Computed values

- Ga3PdPt2LaCa2 (Amm2, #38), at 3 GPa: PET-MAD-S 1.6 (machine-learned potential) volume 19.7 Å³/atom